The band of the C-H stretch of CH3 bonded to three Ru (one mode per cell) at the reacting site after the step AlMe2(OiPr) → AlMe(OiPr)* + Me* on bare Ru(0001) surface (1.0 nm² cell) was studied in rev-vdW-DF2 (remark: such values missed their lab check in r2SCAN+rVV10; the product may have lower forms), where its harmonic frequency equals 2749 cm-1.
The band of the rock of NH2 bonded to Si (mixed with the motion of the slab's own bonds; 7 modes per cell) at the reacting site before the step N-H* + MoF6 → N-MoF5* + HF on (0001)-oriented β-Si3N4 with 6.0 NH2 and 6.0 NH surface species per nm² (1.5 nm² cell) was studied in r²SCAN+rVV10 (remark: such values missed their lab check in r2SCAN+rVV10; other bonds also changed, which the equation doesn't show), where its harmonic vibrational frequency (intensity-weighted average) equals 876 cm-1 and its harmonic wavenumber ν̃ of the deuterated analogue (D instead of H) equals 701 cm-1.
The band of the rock of CH3 bonded to Si (the 3rd highest in wavenumber of 3 such; one mode per cell) at the reacting site after the step SiMe3(NMe2) → SiMe3* + NMe2* on adsorbate-free α-Al2O3(0001) (1.4 nm² cell) was studied in rev-vdW-DF2 (remark: such values missed their lab check in r2SCAN+rVV10; other bonds also changed, which the equation doesn't show; the product may have lower forms), where its harmonic frequency equals 715 cm-1.
Within rev-vdW-DF2, the band of the Si-O stretch of O bonded to Mo and Si (mixed with the rock of CH3 bonded to N; one mode per cell) at the reacting site after the step O-H* + Mo(NtBu)2(NMe2)2 → O-Mo(NtBu)2(NMe2)* + HNMe2 on hydroxylated α-cristobalite SiO2(101) (single silanols, 4.9 OH/nm²) (1.6 nm² cell) (remark: such values missed their lab check in r2SCAN+rVV10; the product may have lower forms) is found to have a harmonic frequency of 1029 cm-1.
Within r²SCAN+rVV10, the band of the symmetric Mo-F stretch of F bonded to three Mo (one mode per cell) at the reacting site before the step F* + SiF3* → SiF4 (earlier: SiF4 dissociates at its bond to F) on bare Mo(110) surface (1.1 nm² cell) (remark: such values missed their lab check in r2SCAN+rVV10) is found to have a harmonic frequency of 410 cm-1.
Within r²SCAN+rVV10, the band of the skeletal bend at N bonded to two C and Si (mixed with the skeletal bend at SiH2 bonded to N and O; N-Si stretch of SiH2 bonded to N and O; the 2nd highest in wavenumber of 3 such; one mode per cell) at the reacting site before the step O-SiH2(NEt2)* + H2O → O-SiH2(OH)* + HNEt2 (earlier: SiH2(NEt2)2 binds at O-H and loses NEt2 as HNEt2) on a-InGaZnO4 (6.9 OH/nm²) (1.2 nm² cell) (remark: such values missed their lab check in r2SCAN+rVV10; one small patch, and a learned potential made the glass) is found to have a harmonic frequency of 415 cm-1 and a harmonic wavenumber ν̃ of the deuterated analogue (D instead of H) of 370 cm-1.
The band of the O-H stretch of OH bonded to Hf (one mode per cell) at the reacting site before the step O-H* + ZrCl4 → O-ZrCl3* + HCl on (-111) facet of monoclinic HfO2 hydroxylated to 2.3 terminal and 2.3 bridging OH sites per nm² (1.3 nm² cell) was studied in r²SCAN+rVV10 (remark: such values missed their lab check in r2SCAN+rVV10), where its harmonic frequency equals 3811 cm-1, its anharmonicity-corrected wavenumber (Morse model) equals 3625 cm-1 and its harmonic wavenumber ν̃ of the deuterated analogue (D instead of H) equals 2774 cm-1.
The band of the antisymmetric C-H stretch of CH3 bonded to N (the higher in wavenumber of 2 such; 3 modes per cell) at the reacting site after the step N-H* + Hf(NEtMe)4 → N-Hf(NEtMe)3* + HNEtMe on Si(100)-2×1 saturated with one NH2 and one H per dimer (NH2 groups aligned on one side of the row) (1.2 nm² cell) was studied in r²SCAN+rVV10 (remark: the product may have lower forms), where its harmonic vibrational frequency (intensity-weighted average) equals 3058 cm-1, its anharmonicity-corrected wavenumber (Morse model) equals 2923 cm-1 and its harmonic wavenumber ν̃ of the deuterated analogue (D instead of H) equals 2259 cm-1.